Calculated properties

Within DD-r2SCAN, Tc on Si's site in beta-Si3N4 (P63/m) (net spin 1 μB at charge +2 and 2 μB at charge +1) is found to have a ΔQ (+2/+1) of 1.40 amu^½ Å and a maximum displacement of any atom between the q = +2 and q = +1 geometries of 0.10 Å.
Within r2SCAN, a N substitutional on O in alpha-aluminum(III) oxide (net magnetization 1 μB (q = +2), 0 μB (q = +1)) (remark: the spin is unsure) is found to have a ΔQ (+2/+1) of 1.72 amu^½ Å and a maximum displacement of any atom between the q = +2 and q = +1 geometries of 0.29 Å.
Within DD-r2SCAN, a pair made of a Ta substitutional on Hf and a H interstitial defect in monoclinic hafnium(IV) oxide (net spin moment: 1 μB for charge -1, 2 μB for charge -2, metastable defect configuration for charge -1) (remark: the pair isn't bound at some charges) is found to have a ΔQ (-1/-2) of 1.79 amu^½ Å and a maximum displacement of any atom between the q = -1 and q = -2 geometries of 0.15 Å.
Within HISS, a Si substitutional on Hf in hafnium zirconate (Pc) (net spin moment: 0 μB for charge 0, 1 μB for charge -1, metastable defect configuration for charge 0) is found to have a ΔQ (0/-1) of 5.30 amu^½ Å and a maximum displacement of any atom between the q = 0 and q = -1 geometries of 0.68 Å.
Within HSE06, Al on Ga's site next to a vacancy of Ga in wurtzite GaN (P63mc) (net spin 1 μB at charge -2 and 0 μB at charge -3) is found to have a ΔQ (-2/-3) of 1.63 amu^½ Å and a maximum displacement of any atom between the q = -2 and q = -3 geometries of 0.10 Å.
Within DD-r2SCAN, a pair made of Pt on a lattice site and a C interstitial defect in elemental silicon (net spin moment: 1 μB for charge +1, 0 μB for charge 0, metastable defect configuration for charge 0) (remark: the same atoms are lower as another defect) is found to have a ΔQ (+1/0) of 1.00 amu^½ Å and a maximum displacement of any atom between the q = +1 and q = 0 geometries of 0.06 Å.
Within HSE06, a pair made of an Al substitutional on Si and a Sn substitutional on Si in alpha-quartz silicon(IV) oxide (P3$_{2}$21) (net magnetization 0 μB (q = -1), 1 μB (q = -2)) (remark: the same atoms are lower as another defect; the pair isn't bound at some charges) is found to have a ΔQ (-1/-2) of 5.58 amu^½ Å and a maximum displacement of any atom between the q = -1 and q = -2 geometries of 0.47 Å.
Within DD-r2SCAN, a Pd substitutional on Ga in beta-gallium sesquioxide (C2/m) (6-fold O-coordinated Ga site, mean distance 2.00 Å, total magnetic moment 1 μB for q = 0 and 2 μB for q = -1) is found to have a ΔQ (0/-1) of 2.05 amu^½ Å and a maximum displacement of any atom between the q = 0 and q = -1 geometries of 0.19 Å.